DFT results

Ru-Cu-Al compound Ru2CuAl (space group P4/mmm); HSE06 (remark: doubtful: it includes the strain energy of another functional's geometry); ΔHf: -0.2 eV/atom
Y-Au-Ag compound YAu4Ag2 (space group I4/mmm); PBEsol; DOS near EF (about ±0.2 eV): 0.551 states/eV per atom; VRH shear modulus G: 29.58 GPa; E_VRH: 82.46 GPa; elastic constant C11: 165.1 GPa; elastic constant C12: 117.9 GPa; elastic constant C13: 97.15 GPa
palmierite-type strontium orthovanadate, -2.4% (0001) biaxial strain; HSE06; theoretical band gap: 5.3 eV; vs expt.: unstrained Sr3V2O8 (rhombohedral, R-3m): optical gap = 3.85 eV (fundamental absorption boundary, optical absorption)
cobalt niobium oxide CoNbO3 (space group R-3); PBEsol (remark: not the ground state); net magnetization: 0.4 μB per atom
Cs2CaBrClI2 (space group Immm); HSE06 (remark: doubtful: it includes the strain energy of another functional's geometry); energy relative to the composition-weighted average of Cs2CaCl2I2 and Cs2CaBr2I2 in their I4/mmm forms: 0.397 meV atom⁻¹
Y2Ir2Cu (space group Immm); HSE06; theoretical band gap: 0.0 eV
silicon diselenide (SiSe2) (space group I-42d), +1.2% (001) biaxial strain; HSE03; theoretical min. direct gap: 3.335 eV
ScZrIn (space group I4mm); PBEsol; B0: 85 GPa
Na2AgPO4 (space group I-42m); r2SCAN; lowest optical-branch frequency at the BZ center (negative for an imaginary mode): 62.86 cm⁻¹; average high-frequency dielectric constant: 2.750; n_avg (long-wavelength limit, mean over directions): 1.658; extraordinary minus ordinary refractive index: -0.114
WRu5 (space group P-62m); HSE06; DOS near EF (about ±0.2 eV): 0.603 states/eV per atom
Ti-Re-Ni compound Ti3ReNi2 (space group P4/mmm); PBEsol; DOS near EF (about ±0.2 eV): 1.052 states/eV per atom
carbon ditelluride (CTe2) (space group Pa-3), under 1.5 GPa pressure; PET-OMat-S+D3(BJ) (machine-learned potential) (remark: without LO-TO splitting); highest optical phonon frequency at Γ: 1071 cm⁻¹
InGeAlTe3 (space group P3m1); PBEsol; resistivity ρ at 300 K: 67 μΩ·cm
Ca2Mn3As2O2 (space group I-4m2); SOGGA; ΔHf: -1.3 eV/atom
Cs2AgF3 (space group Immm); DD-r2SCANH; theoretical min. direct gap: 6.503 eV
Bi2O2ClBr (space group P4mm); SOGGA; theoretical band gap: 2.2 eV